DFT results

formula, symmetry, functional, result
Al1 La2 Ni6, "P-3m1, No. 164", DFT-r2SCAN, bare plasma frequency ω_pl 3.38 eV; RMS Fermi velocity 4.65 ×10⁵ m/s; ρ·λ 20.7 ×10⁻¹⁶ Ω m²; lowest free-carrier plasma energy 3.20 eV; plasma frequency along the direction where it is highest 3.73 eV; ρλ along the most favorable axis 16.3 ×10⁻¹⁶ Ω m²
Co1 La2 Sn4, "Amm2, No. 38", DFT-r2SCAN, bare plasma frequency ω_pl 2.06 eV; RMS Fermi velocity 3.30 ×10⁵ m/s; ρ·λ 41.4 ×10⁻¹⁶ Ω m²; lowest free-carrier plasma energy 1.31 eV; plasma frequency along the direction where it is highest 2.95 eV; ρλ along the most favorable axis 21.6 ×10⁻¹⁶ Ω m²
Ca1 La2 Rh1, "R-3m, No. 166", DFT-r2SCAN, bare plasma frequency ω_pl 3.02 eV; RMS Fermi velocity 3.71 ×10⁵ m/s; ρ·λ 21.3 ×10⁻¹⁶ Ω m²; lowest free-carrier plasma energy 2.72 eV; plasma frequency along the direction where it is highest 3.16 eV; ρλ along the most favorable axis 19.9 ×10⁻¹⁶ Ω m²
HfZrNi2Pd2In2, P-4m2, DFT-r2SCAN, bare plasma frequency ω_pl 4.11 eV; RMS Fermi velocity 4.00 ×10⁵ m/s; ρ·λ 12.3 ×10⁻¹⁶ Ω m²; lowest free-carrier plasma energy 4.09 eV; plasma frequency along the direction where it is highest 4.16 eV; ρλ along the most favorable axis 12.3 ×10⁻¹⁶ Ω m²
CaPt8P2, C2/m, DFT-r2SCAN, bare plasma frequency ω_pl 3.92 eV; RMS Fermi velocity 4.69 ×10⁵ m/s; ρ·λ 16.3 ×10⁻¹⁶ Ω m²; lowest free-carrier plasma energy 3.12 eV; plasma frequency along the direction where it is highest 4.34 eV; ρλ along the most favorable axis 13.6 ×10⁻¹⁶ Ω m²
MnCo2Sn3, Cmmm, DFT-r2SCAN, bare plasma frequency ω_pl 1.30 eV; RMS Fermi velocity 1.94 ×10⁵ m/s; ρ·λ 62.2 ×10⁻¹⁶ Ω m²; lowest free-carrier plasma energy 1.09 eV; plasma frequency along the direction where it is highest 1.50 eV; ρλ along the most favorable axis 49.5 ×10⁻¹⁶ Ω m²
Al9 Ca2 Ni3, "C2/c, No. 15", DFT-r2SCAN, bare plasma frequency ω_pl 3.02 eV; RMS Fermi velocity 5.50 ×10⁵ m/s; ρ·λ 31.4 ×10⁻¹⁶ Ω m²; lowest free-carrier plasma energy 1.98 eV; plasma frequency along the direction where it is highest 3.43 eV; ρλ along the most favorable axis 24.3 ×10⁻¹⁶ Ω m²
ScHf2AlC, P4/mmm, DFT-r2SCAN, bare plasma frequency ω_pl 3.95 eV; RMS Fermi velocity 5.10 ×10⁵ m/s; ρ·λ 16.2 ×10⁻¹⁶ Ω m²; lowest free-carrier plasma energy 3.90 eV; plasma frequency along the direction where it is highest 4.04 eV; ρλ along the most favorable axis 15.6 ×10⁻¹⁶ Ω m²
SrMgZn, P-62m, DFT-r2SCAN, bare plasma frequency ω_pl 4.16 eV; RMS Fermi velocity 5.30 ×10⁵ m/s; ρ·λ 16.6 ×10⁻¹⁶ Ω m²; lowest free-carrier plasma energy 3.88 eV; plasma frequency along the direction where it is highest 4.67 eV; ρλ along the most favorable axis 12.3 ×10⁻¹⁶ Ω m²
Ge6 Nb4 Ru7, "Im-3m, No. 229", DFT-r2SCAN, bare plasma frequency ω_pl 1.80 eV; RMS Fermi velocity 1.76 ×10⁵ m/s; ρ·λ 32.1 ×10⁻¹⁶ Ω m²
C3 Mn4 Mo2 Zn3, "C2/c, No. 15", DFT-r2SCAN, bare plasma frequency ω_pl 0.82 eV; RMS Fermi velocity 1.81 ×10⁵ m/s; ρ·λ 149 ×10⁻¹⁶ Ω m²; lowest free-carrier plasma energy 0.57 eV; plasma frequency along the direction where it is highest 0.97 eV; ρλ along the most favorable axis 114 ×10⁻¹⁶ Ω m²
Ga1 Ni1 Sr2 Zn6, "R-3m, No. 166", DFT-r2SCAN, bare plasma frequency ω_pl 3.04 eV; RMS Fermi velocity 3.99 ×10⁵ m/s; ρ·λ 22.5 ×10⁻¹⁶ Ω m²; lowest free-carrier plasma energy 2.85 eV; plasma frequency along the direction where it is highest 3.13 eV; ρλ along the most favorable axis 21.4 ×10⁻¹⁶ Ω m²
Li4 Pb1 Sn1 Sr2, "Pmm2, No. 25", DFT-r2SCAN, bare plasma frequency ω_pl 0.92 eV; RMS Fermi velocity 3.15 ×10⁵ m/s; ρ·λ 191 ×10⁻¹⁶ Ω m²; lowest free-carrier plasma energy 0.75 eV; plasma frequency along the direction where it is highest 1.15 eV; ρλ along the most favorable axis 128 ×10⁻¹⁶ Ω m²
Ag1 La2 Se5 Sn1, "Cmc21, No. 36", r²SCAN+rVV10, bare plasma frequency ω_pl 2.00 eV; RMS Fermi velocity 3.35 ×10⁵ m/s; ρ·λ 44.4 ×10⁻¹⁶ Ω m²; lowest free-carrier plasma energy 1.85 eV; plasma frequency along the direction where it is highest 2.26 eV; ρλ along the most favorable axis 35.6 ×10⁻¹⁶ Ω m²
In2 N2 Ti3 V1, "P3m1, No. 156", DFT-r2SCAN, bare plasma frequency ω_pl 2.23 eV; RMS Fermi velocity 2.45 ×10⁵ m/s; ρ·λ 27.3 ×10⁻¹⁶ Ω m²; lowest free-carrier plasma energy 1.34 eV; plasma frequency along the direction where it is highest 2.56 eV; ρλ along the most favorable axis 21.7 ×10⁻¹⁶ Ω m²
Ru6 Sn1 Ti5, "Immm, No. 71", DFT-r2SCAN, bare plasma frequency ω_pl 1.53 eV; RMS Fermi velocity 3.43 ×10⁵ m/s; ρ·λ 78.0 ×10⁻¹⁶ Ω m²; lowest free-carrier plasma energy 1.28 eV; plasma frequency along the direction where it is highest 1.72 eV; ρλ along the most favorable axis 65.0 ×10⁻¹⁶ Ω m²